Computed values

Compound	System	Method	Remark	ν_harm [cm-1]
sinoite (Si2N2O)	N(O)-N(O) complex, charge +2, C1 but nearly Cs symmetry, local vibrational mode: the highest of 2, mainly a stretch of N-N	PBEsol at r2SCAN's lattice	its lab check passed, but had no case like this	1353